Computed values

| Formula | Space group | Case | Theory | Remark | Result |
|---|---|---|---|---|---|
| YTiAl$_2$O$_6$ | R3, No. 146 | Pb-for-Al substitution ($\mathrm{Pb_{Al}}$) (site 1 of 2), x_Pb = 25% | DFT (PBEsol) | doubtful: the cells may differ in a second way, such as a distortion that only some of them made, so their differences needn't come from the stated change | calculated largest gap near E$_F$ 2.152 eV; calculated E$_{gap}$ (HOMO-LUMO) 0.035 eV |
| Hf$_2$ZrGeSi$_2$N$_8$ | C2, No. 5 | - | DFT (PBE) | doubtful | orientationally averaged effective hole mass (harmonic average) 1.406 mₑ |